According to r2SCAN, a Hf3TiN4(01-18) slab (R-3m) (terminated by Hf3TiN4 over Hf3TiN4) has a work function of 2.23 eV. At the r2SCAN with HSE06 band edges level, antisite S on the Zn sublattice in CdZn3S4 (P-43m) shows a transition level above valence band (+2/+1) of 0.06 eV, a transition level below conduction band (+2/+1) of 2.88 eV, a transition level above valence band (+1/0) of 0.72 eV, a transition level below conduction band (+1/0) of 2.22 eV, a transition level above valence band (0/-1) of 2.07 eV and a transition level below conduction band (0/-1) of 0.87 eV. According to PBE0, N on O's site next to N on O's site in alpha-Al2O3 (R-3c) has a transition level above valence band (+2/+1) of 2.49 eV, a transition level above valence band (+1/0) of 2.72 eV, a transition level above valence band (0/-1) of 3.98 eV and a transition level above valence band (-1/-2) of 4.08 eV. According to HSE06, a Ge7Si25(02-3) slab (P1) (terminated by Ge2Si14 over Ge5Si11, from the bulk band edges) has an electron affinity of 4.14 eV.